GGA-PBEsol predicts that Ag3LiCl4 (C2/m) ((001)-plane biaxial strain: +3%) has a calculated Eg of 1.15 eV.
PBE0@PBE gives CdMgS2 (P3m1) (same cell size and shape as MgCdSe2) a calculated Eg of 3.08 eV.
HSE06@PBE predicts that PtNa2H6 (Fm-3m) has a calculated Eg of 4.46 eV.
GW (G₀W₀@PBE) predicts that Hf2InCsO6 (P4/mmm) has a calculated Eg of 0.58 eV.
GGA-PBEsol gives rutile HfO2 a calculated Eg of 3.81 eV. When HfO2 (monoclinic, P21/c) is measured, the band gap is 5.7 eV.
vdW-DF predicts that AuNaTe (P63/mmc) ([0001] axis strained uniaxially by -1%) has a calculated Eg of 0.00 eV.
PW91 gives an isolated sheet of SnSiSSe3 (same cell size and shape as SnGeSSe3) a calculated Eg of 0.27 eV.
r2SCANh gives HfY2GeO7 (Cm) (external pressure of 5 GPa) a calculated Eg of 3.76 eV.